Computed values

We ran r²SCAN+rVV10 with HSE06 band edges on a bilayer with MoSeTe on top of WS$_2$ (remark: this method failed a lab check: barrier for holes) and found that its valence band offset of the bottom layer with respect to the top layer is -0.805 eV.